PbZnSe2 (P6_3mc) by rev-vdW-DF2 => lattice constant a 4.070 Å, c 15.28 Å, mass density 6.523 g/cm^3, average nearest-neighbour interatomic distance 2.588 Å, avg. interlayer spacing 7.638 Å
TaCu5, (101)-oriented film, t_film ≈ 10 Å, surface ∥ parent {301}_tet, Ag replacing the outermost Cu by r2SCAN => electron work function 4.43 eV
FeCoPt4Ni2 (I4/mmm) by PBEsol => ΔEf -0.13 eV per atom
AgRa2ReS6 (Fm-3m) by r2SCAN => ΔEf -0.94 eV per atom
Ca2Ru2O7 (Fd-3m), Os substitutional on Ru, 1 out of 8 by HSE12s (remark: doubtful: the cells may be in different spin or electronic states, so their differences needn't come from the stated change) => DOS within ~0.4 eV of EF 0.051 states/eV per atom, total magnetic moment per cell 0.000 Bohr magnetons
HfSb (P2_13), Zr substitutional on Hf, 1 out of 16 by r2SCAN => DOS within ~0.4 eV of EF 0.390 states/eV per atom
Ti4C (R-3m), (10-11) facet, 7.7-Å-thick slab by PBEsol => DOS within ~0.2 eV of EF 1.057 states/eV per atom
CaLaZnIn, (110) film, about 8 Å thick, with Eu for the outermost Ca by r2SCAN => DOS within ~0.2 eV of EF 0.681 states/eV per atom, spin polarisation near the Fermi level 32.16 %, largest local magnetic moment (spin contribution) 7.010 Bohr magnetons
V2AgO6 (P-1), neutral Ag monovacancy, 36 atoms per supercell, pure elements as reference by PBEsol => formation enthalpy 1.55 eV
Mg6SSe5 (P31m) by SevenNet-0 (machine-learned potential) => Hill-averaged shear modulus GH 17.61 GPa, Young's modulus (Voigt–Reuss–Hill average) 46.94 GPa, elastic tensor component C11 72.11 GPa, elastic tensor component C12 37.92 GPa, elastic tensor component C13 31.39 GPa, elastic tensor component C33 75.10 GPa
orthorhombic PbO, Re substitutional on Pb, 1 out of 16 by PBEsol (remark: doubtful: the moment doesn't fit the electron count, so bands are partly filled on this k-mesh) => total magnetic moment per cell 0.852 Bohr magnetons, largest local magnetic moment (spin contribution) 0.425 Bohr magnetons
stibnite Sb2S3 (Pnma) by r2SCAN+D3(BJ) => direction-averaged hole mass mh (harmonic mean) 0.639 mₑ